Computed values

Hf2WAu in P4/mmm
functional: HSE
lowest zone-centre optic mode frequency (negative when imaginary): 90.32 cm^-1

TiGe2 in I4/mmm
functional: PET-OMat-S (machine-learned potential)
remark: without LO-TO splitting
highest phonon wavenumber at q = 0 (without LO–TO splitting): 209 cm^-1

CsSrH2F in P4/mmm
functional: r²SCAN+D3(BJ)
calculated band gap: 3.2 eV

ordered SnSe0.75Te0.25 in R-3m, +1.5% biaxial strain parallel to (0001)
functional: HISS
calculated band gap: 0.0 eV

Co2B in I4/mcm
functional: r²SCAN
remark: without LO-TO splitting
highest phonon wavenumber at q = 0 (without LO–TO splitting): 529 cm^-1

BaAlGaTe4 in P-42m
functional: PBEsol+D3(BJ)
average electron effective mass: 0.21 m₀

Ti4Ni4In2BiSb in I-4
functional: HSE
length of lattice vector a: 5.913 Å
c-axis length: 11.85 Å
calculated density: 7.908 g/cm³
average nearest-neighbor distance: 2.537 Å
shortest center-to-vertex distance in the Ti coordination polyhedron: 2.511 Å
longest Ti bond length in the first coordination shell: 3.032 Å

Li2V2Se5S in P1
functional: GGA-PBEsol
remark: doubtful: it relaxed to a cell whose proportions differ from the given one's by over 8%
v_L (polycrystal): 2.640 km/s
polycrystalline shear wave velocity: 1.173 km/s
Debye characteristic temperature from elastic data: 137.5 K